First-principles data

- amorphous InGaZnO4 (cooled at 270 K/ps), O atom (neighbours Ga at 1.79 Å (which has 4 O), Ga at 1.82 Å (4 O), In at 2.55 Å (4 O); 2.3 Å from the defect) at an O vacancy (charge 0; the missing O was bonded to 2 In and 1 Ga; nearest metals In at 1.0 Å, In at 2.2 Å, Ga at 2.9 Å, Ga at 3.4 Å and Zn at 3.7 Å): r²SCAN (remark: not checked against measurements; a learned potential made the glass; the structure isn't a minimum in HSE06; with the core hole its sign may differ) initial-state chemical shift of the O 1s binding energy from its mean in the defect-free film -0.24 eV, defect-induced initial-state shift in the O 1s binding energy of the same atom -1.15 eV
- S–In pair (neutral atoms, isolated), vs. Ecm, classical scattering on the repulsive part of V(r), lowest state found: scalar-relativistic PBE0 (remark: not checked against measurements; the basis may hold a barely bound electron too tightly) transport cross-section σtr at E = 3000 eV 0.622 Å²
- Ge(100)-(2×1), with one H on each dimer atom, reaction Ge-H* + GeH4 → Ge-GeH3* + H2, 1.28 nm² cell: rev-vdW-DF2//r2SCAN+rVV10 (remark: not checked against measurements; other bonds change too) reaction energy to the adsorbed products, relative to the separated reactants -0.51 eV, overall energy change of reaction from isolated reactants to isolated products -0.48 eV, gaseous product desorption energy 0.03 eV
- [WO2(C2H3O2)(OH)3]²⁻ in aqueous solution, distorted octahedral, singlet, ligand bound by 1 carboxyl O; ligand, in any protonation state: acetate: B3LYP-D4/C-PCM with no outer waters d(O–H) of the most positively charged hydrogen 0.968 Å, zero point energy EZP 251.1 kJ/mol, CN(W) 6
- monoclinic gallium sesquioxide, point defect Hf(Ga), 4i Wyckoff site, 6 O neighbours, mean distance 2.00 Å: DD-RSH-CAM (remark: a further charge may be stable; this method missed its lab check) highest stable charge state 1 e, minimum stable charge state 0.00 e
- gaseous GeMe3(acac), acac: acetylacetonato: PBE0-D3(BJ) μ 1.61 D, highest occupied molecular orbital eigenvalue, ε_HOMO -6.65 eV, calculated HOMO/LUMO gap, ΔEH-L 5.70 eV, zero point energy 584.7 kJ/mol, molar entropy under standard conditions of pressure, 298 K 532 J/(mol K), harmonic wavenumber of the strongest infrared band 1611 cm⁻¹
- cubic calcium difluoride (CaF2) in Fm-3m, cubic, point defect Y(Ca), in the q = +1 charge state: r²SCAN (remark: such values missed their lab check, which had only other elements) initial-state F 1s core-level binding-energy shift relative to the perfect crystal, averaged over 8 atoms 2.3 Å from the defect center 1.05 eV, initial-state Ca 2p core-level binding-energy shift relative to the perfect crystal, averaged over 8 atoms 3.9 Å from the defect center 0.51 eV
- bare W(110), Al atom (in C4H10AlO; bonded to O and C, and to 2 W of the surface) of reacted AlMe2(OiPr) (split into C4H10AlO (on W) and CH3 (on W)), coverage 0.88 per nm²: PBEsol ΔSCF on r2SCAN+rVV10 geometries (remark: not checked against measurements; other products may be lower) core-level Al 2p3/2 binding-energy shift (relative to Al bonded to O and 2 C in gaseous AlMe2(OiPr), after adding the adsorbate-free surface's work function) -1.81 eV